Calculated properties

crystal  case  theory  remark  result
interstitial hydrogen near the interface between amorphous Al2O3 and bixbyite In2O3(001)  4.9 Å into the amorphous Al2O3 from interface 2, bonded to 1 O at charge +1, bonded to 2 Al at charge -1, Fermi level at the VBM of bixbyite In2O3, against H2 molecules  HSE  one site in one model; not checked against measurements  E_form(q = +1) -3.07 eV; E_form(q = 0) 2.42 eV; E_form(q = -1) 4.87 eV
OSiO adsorbate on Al3Ta(110), Al-terminated  -  RPBE//rev-vdW-DF2  the same calculation in rev-vdW-DF2 missed its lab check  formation energy relative to H2O(g), SiH4(g) and H2(g) -2.26 eV
atomic H adsorbed on Rh(111) precovered with 9.9 O per nm²  1.01 nm² cell  RPBE//rev-vdW-DF2  the same calculation in rev-vdW-DF2 missed its lab check on clean surfaces; the search may have missed a lower arrangement of the layer  energy of formation from H2(g) 0.14 eV; change in E_ads with respect to the pristine surface (positive = less strongly bound) 0.51 eV
Cu(CH3C(O)CHC(CH2)O) adsorbed on Al-terminated θ-CuAl2(001)  -  RPBE//rev-vdW-DF2  the same calculation in rev-vdW-DF2 missed its lab check  formation energy referenced to solid Cu and gas-phase CH4, H2O and H2 5.56 eV
COH adsorbed on Si-terminated C54-TiSi2(111)  -  optB88-vdW//rev-vdW-DF2  the same calculation in rev-vdW-DF2 missed its lab check  formation energy relative to CH4(g), H2O(g) and H2(g) 2.25 eV
near-interfacial H_i defect in an a-Al2O3/a-In3GaZn2O8 stack  2.1 Å from interface 1 in a-In3GaZn2O8, bonded to 1 O for q = +1 and to 1 In + 1 Zn for q = -1, E_F at the VBM of a-In3GaZn2O8, relative to H2 molecules  HSE  one site in one model; not checked against measurements  E_form(q = -1) 3.46 eV
an interstitial O2 molecule in amorphous Ga-Zn oxide (Ga:Zn = 1:5)  at a site beside a void where it rests at charge 0 as a triplet O2 molecule, with O bonded to Zn at 2.44 Å, and O bonded to Zn at 2.40 Å, Fermi level at the conduction band minimum, against O2 gas  HISS  a learned potential made the glass; not checked against measurements, and a related check on crystals missed; without dispersion; one site in one model  E_form, charge state 0 1.29 eV; E_form, charge state -1 -0.26 eV; E_form, charge state -2 -1.56 eV
RuCp adsorbed on Ru(0001) precovered with 3.9 CN per nm²  1.02 nm² surface supercell  RPBE//rev-vdW-DF2  the same calculation in rev-vdW-DF2 missed its lab check on clean surfaces  formation energy relative to Ru(s), CH4(g) and H2(g) 5.95 eV; change in E_ads with respect to the pristine surface (positive = less strongly bound) -0.21 eV
Ni(CH2CHCH2)/NiSi(010) (Ni/Si-terminated, axis convention b < a < c)  -  rev-vdW-DF2  this method missed its lab check  formation energy relative to Ni(s), CH4(g) and H2(g) 1.19 eV
adsorbed H atom on C-precovered Mo(110), C precoverage 11.6 × 10¹⁴ cm⁻²  1.12 nm² surface supercell  rev-vdW-DF2  this method missed its lab check on clean surfaces; the surface itself rearranges; the layer has a lower arrangement that the search missed; the search may have missed a lower arrangement of the layer; may include a further rebuilding of the surface  energy of formation from H2(g) -0.64 eV; change in E_ads with respect to the pristine surface (positive = less strongly bound) 0.07 eV
Mo(NH3)Br adsorbed on Mo/N-terminated β-Mo2N(001)  -  RPBE//rev-vdW-DF2  the same calculation in rev-vdW-DF2 missed its lab check  formation energy referenced to solid Mo and gas-phase HBr, NH3 and H2 -0.77 eV
N on O's site in amorphous InGaZnO4  at an O site originally bonded to Ga at 2.02 Å, In at 2.11 Å, In at 2.16 Å, In at 2.29 Å, Fermi level at the conduction band minimum, against ½N2 and ½O2  HISS  a learned potential made the glass; not checked against measurements, and a related check on crystals missed; one site in one model; includes a lasting rearrangement of the glass  E_form, charge state +1 6.46 eV